DFT results

When HgZnSeS [R3m] is calculated with AMSET (on r²SCAN's bands), the electron mobility (μ$_e$) of the cell's absorber is 588.1 cm²/Vs and the hole mobility in the cell is 22.3 cm²/Vs. When MgHgO$_2$ (magnesium mercury oxide) [R$\bar{3}$m] is calculated with AFQMC on the volume (with the RPA's size correction), the V$_0$ (AFQMC) is 13.42 A^3/atom, the AFQMC volume correction is 0.7 % and the bulk modulus from auxiliary-field quantum Monte Carlo is 92 GPa. We ran r2SCAN on Ba2ZnO3 [Pnma] and found that its shear modulus μ is 40 GPa and its elastic modulus is 103 GPa. We ran r²SCAN+U on GaVO$_3$ (gallium vanadium oxide) [P6$_3$/mmc] and found that its average volume per atom is 10.4 A^3/atom. We ran r2SCAN on TaMo$_7$ intermetallic [Immm] and found that its D$_{calc}$ is 11.13 g cm⁻³, its ΔE vs. competing phases is 3 meV per atom, its cohesive energy E$_c$ is 5.99 eV atom⁻¹ and its density of states at the Fermi level is 0.47 per eV per atom. When CON$_6$ [Pnma] is calculated with r²SCAN+rVV10, the net spin moment is 0.00 μ_B/atom. We ran r2SCAN on CaZrMn$_4$Si$_4$ (calcium zirconium manganese silicide) [P4/mmm] and found that its formation energy from the elements is -0.51 eV atom⁻¹. We ran r²SCAN+rVV10 on CaSbO$_2$I [Cmcm] and found that its net spin moment is 0.00 μ_B/atom.